Calculated properties

We ran r²SCAN+D3(BJ)-ATM on a neutral silver self-interstitial (Agᵢ) in Mg₂AgInS₄ (No. 8) (relative to the pure elements, supercell of 32 atoms) (remark: doubtful: it includes the strain energy of another functional's geometry) and found that its formation energy E_f is 1.95 eV.
We ran DFT-r2SCAN on substitutional zirconium on the tantalum site (Zr_Ta) (site 2 of 2) in Ti₃Ta₂NbRu₆ (No. 99) (1 out of 4) and found that its electronic density of states near the Fermi level (within about 0.4 eV) is 0.904 states/eV per atom.
We ran r²SCAN+SOC on LaPtPdIn (No. 186) and found that its volume is 22.0 Å3/atom.
When a (100)-oriented ScZrIn surface (No. 107) (thickness t = 6.6 Å) is calculated with vdW-DF2, the calculated band gap is 0.00 eV.
When Bi₃Te₄ (No. 12) is calculated with DFT (LDA), the electronic density of states near the Fermi level (within about 0.4 eV) is 0.430 states/eV per atom.
When the (001) surface of TiGa (I41/amd) (4.8 Å film) is calculated with DFT-PBEsol, the electronic density of states near the Fermi level (within about 0.2 eV) is 1.375 states/eV per atom.
When a neutral Sc-on-Au antisite (4-fold site) in SrMg2ScAu4 (R-3m) (32-atom cell) is calculated with DFT-PBEsol, the electronic density of states near the Fermi level (within about 0.4 eV) is 0.581 states/eV per atom.
We ran DFT-HSE06 on a (100)-oriented HfRuPtSi₂ surface (No. 119) (thickness t = 3.9 Å) and found that its electron work function is 4.55 eV.
When a (101̄1)-oriented RaCd₂Sb₂ surface (No. 164) (thickness t = 11.1 Å) is calculated with DFT-PBEsol, the E_surf is 0.31 J/m².
We ran PET-MAD-S 1.6 (machine-learned potential) on the (11-20) surface of Rh2Sn3 (P63/mmc) (6.3 Å film) and found that its E_surf is 1.16 J/m².
We ran DFT-PBEsol on substitutional sodium on the magnesium site (Na_Mg) in MgGeP₂ (No. 122) (1 out of 8) and found that its net spin magnetization integrated over the cell is 0.928 μ_B and its largest atomic spin magnetic moment is 0.086 μ_B.
We ran DFT-r2SCAN on substitutional antimony on the titanium site (Sb_Ti) in NiAs-type TiSe (No. 194) (1 out of 18) (remark: doubtful: a label or description may not fit the structure that was computed) and found that its average distance from the dopant site to its 6 nearest neighbors is 2.839 Å.
We ran DFT-PBEsol on the (100) surface of Ba2SrFeO6 (I4/m) (5.9 Å film) and found that its largest atomic spin magnetic moment is 1.552 μ_B.
We ran DFT-HSE06 on the (110) surface of In6GaBi2 (C2/m) (9.3 Å film) and found that its calculated band gap is 0.00 eV.
When Sn4Hg2Se3Te3 (Pm) is calculated with DFT-PBEsol, the onset energy of strong light absorption (abs. coeff. 10/μm) is 0.881 eV, the reflectance at 589 nm is 52.54 %, the refractive index n (λ = 589 nm) is 4.183, the extinction coefficient k at 589 nm is 2.897, the refractive index n (λ = 193 nm) is 1.302 and the extinction coefficient k at 193 nm is 1.968.
When a neutral tantalum vacancy (V_Ta) (next to 2 Mo and 6 W) in Ta₆W₅Mo (No. 71) (relative to the pure elements, supercell of 24 atoms) is calculated with r²SCAN+SOC (remark: doubtful: it includes the strain energy of another functional's geometry), the formation energy E_f is 5.16 eV.